Simulation summary

According to HSE06//r2SCAN+rVV10, the removal of one surface atom as SiH2(g) on H-covered Si(111) at 1.3 H atoms/nm², starting from the clean (2×2) reconstruction with adatoms and rest atoms (1.53 nm² surface cell) (remark: not checked against measurements; an upper bound) has an energy required for removal at the least strongly held site found, any ligands being taken from the surface of 5.13 eV. According to r2SCAN+rVV10, the removal of one surface atom as SiCl(g) on Si0.5Ge0.5(100)-(2×1), with one Cl on each dimer atom, after adsorbing 19.6 O per nm² (1.23 nm² cell) (remark: not checked against measurements; a rebuilt layer, which a real surface needn't reach; an upper bound; one random arrangement of the alloy) has an energy required for removal at the least strongly held site found, any ligands being taken from the surface of 13.13 eV.